DFT results

Sr2Bi2O5 in No. 62, T = 600 K by r2SCAN -> frequency at 50% cumulative lattice thermal conductivity 36 cm-1, frequency at 90% cumulative lattice thermal conductivity 118 cm-1